DFT results

LaIrCo2 in C2/m / HSE06 / density of states N(E) averaged over approximately E_F ± 0.2 eV 0.347 states/eV per atom / spin polarisation near the Fermi level 4.71 % / largest local spin magnetic moment μ_spin 2.063 μ_B
Zn₅STe₄ in I4̄, #82 / r²SCAN / theoretical minimum vertical band gap 1.839 eV
Zn₄SeTe₃ in I4̄2m, #121 / HISS+SOC / cell volume per atom 27.0 Å3/atom
zirconium indium silicide Zr₆InSi in Pm3̄, #200 / PBEsol / density of states N(E) averaged over approximately E_F ± 0.2 eV 1.328 states/eV per atom / Hill shear modulus 45.03 GPa / E_VRH 119.0 GPa / C11 200.3 GPa / C12 66.96 GPa / C44 34.46 GPa
In₃N₂As in Cm, #8 / HSE06 / theoretical electronic band gap 0.00 eV
intermetallic TaRh₂Ru in P4/mmm, #123 / PBEsol / orientation-averaged ρλ product 7.147 10⁻¹⁶ Ω m² / in-plane ρλ product 7.639 10⁻¹⁶ Ω m² / bulk resistivity × MFP, c direction 6.333 10⁻¹⁶ Ω m² / ν_H 0.267 / longitudinal wave velocity of the polycrystalline aggregate 6.031 km s⁻¹ / isotropic aggregate V_S 3.402 km s⁻¹
Pt₂S₃Te in P3m1, #156, +3% biaxial strain in the (0001) plane / rVV10 (remark: without LO-TO splitting) / maximum zone-center phonon frequency (no LO-TO splitting) 288 1/cm
Tl2PbICl3 in Cm / r²SCAN (remark: doubtful: it relaxed to a cell whose proportions differ from the given one's by over 8%) / m_e* 0.59 m₀